DFT results

Task: estimate the DFT-r2SCAN result for Y3Ir2Cu [P4/mmm, #123].
Answer: intraband plasma frequency ωp (isotropic average) 4.562 eV, ħω_p,ab 4.609 eV, intraband plasma energy for polarisation parallel to the c axis 4.465 eV, product of resistivity and electron mean free path, averaged over directions 13.23 10⁻¹⁶ Ω m², bulk resistivity × MFP, basal plane 11.81 10⁻¹⁶ Ω m² and ρ0 × λ (∥ c) 17.42 10⁻¹⁶ Ω m²

Q: What does TPSS give for Pd10CdIn [C2/m, #12] (remark: doubtful: it includes the strain energy of another functional's geometry)?
A: The E_f is -0.3 eV atom⁻¹.

Q: What does DFT-HSE06 give for cubic perovskite BaFeO3 (ε_biax = -1.2% in the (111) plane)?
A: The frequency of the lowest Γ-point optical mode (negative values denote imaginary frequencies) is 156.5 cm^-1.

Task: estimate the r²SCAN+SOC result for Nb3MoRu2 [Cmmm].
Answer: calculated bandgap 0.0 eV